formula & symmetry & case & theory & remark & specific surface energy [J/m²] \\
\hline
(11-20) Al2Mo4TaW surface & R-3m & 8.9 Å film & HSE06 & doubtful: it includes the strain energy of another functional's geometry & 2.5 \\
Ta2RuCoSi2 & R-3m & (11-20) surface, 5.9 Å film & PET-OMat-S (machine-learned potential) & - & 2.0 \\
(11-20) CdMgSeTe surface & R3m & 11.0 Å film & HISS+SOC & doubtful: it includes the strain energy of another functional's geometry & 0.3 \\
L12 MnPd3 & Pm-3m & (111) surface, 6.7 Å film & r2SCAN & doubtful: it includes the strain energy of another functional's geometry & 1.5 \\